Calculated properties

compound	system	method	remark	result
zero-bias MIM junction of FE Hf₀.₅Zr₀.₅O₂(001) (Pca2_1) with Mo(110) on both sides	8 cation planes thick, ordered alloy, bcc Mo strained to fit the film, abrupt single-domain model, polarization counted from cubic fluorite, with 1 O removed for each outermost cation at its top interface	LDA on r2SCAN+rVV10 geometries	not checked against measurements	average electron barrier of the two contacts, poled up minus poled down -0.43 eV; Eup − E_down per unit area 0.20 J m-2
zero-bias MIM junction of FE Hf₀.₅Zr₀.₅O₂(001) (Pca2_1) with W(110) on both sides	single-domain ordered alloy 8 cation planes thick, atomically sharp interfaces, body-centered cubic tungsten strained to the film, polarization measured from cubic fluorite, top contact with 1/2 additional fluorine atoms per outermost cation	r2SCAN+rVV10	not checked against measurements	average electron barrier of the two contacts, poled up minus poled down 0.16 eV; Eup − E_down per unit area -0.19 J m-2; V_top for equally stable P↑ and P↓ states (first order) 0.16 V